Formula & Symmetry & System & measured & Method & Theoretical bandgap energy [eV] \\
\hline
AgGa5Te8 & P-42m & - & - & HSE06 & 0.99 \\
pseudobrookite-type Al2TiO5 & - & ε = +2% along [001], all other strain components zero & - & vdW-DF-C09 & 3.12 \\
BaSrZnAsSb & Pm & - & - & HSE06 & 0.95 \\
MgCdZn4S6 & Pmm2 & - & - & HSE06 & 3.11 \\
Ba3Au2Zn2As4 & P-3m1 & ε_[1-100] = -1.5%, uniaxial & - & r²SCAN+D4 & 0.00 \\
CaMgIn & P4/nmm & at 3 GPa & - & PBEsol & 0.00 \\
Rb2MnCl4 & I4/mmm & - & - & HSE06 & 5.26 \\
LiCaTeI & R3m & - & - & PBEsol+D3(BJ) & 2.94 \\
half-Heusler HfPtGe & F-43m & +2.4% uniaxial strain along [001] & - & rSCAN & 1.16 \\
Ti3Pt3Pb2Si & P3m1 & using the Ti3Pt3Ge2Si cell parameters & - & DD-RSH-CAM & 1.06 \\
ordered Rb0.5K0.5CdSb & P-3m1 & - & - & BEEF-vdW & 0.00 \\
CaAl2Ge2 & P-3m1 & - & - & mTASK & 0.45 \\
CdHgBe5S7 & R3m & - & - & PBEsol & 1.31 \\
AuGaSn & F-43m & - & - & MS-B86bl & 0.00 \\
zircon-type YVO4 & - & - & band gap 3.5 eV & HSE06 & 4.46 \\
ilmenite-type ZnGeO3 & - & - & - & evGW@r²SCAN & 5.46 \\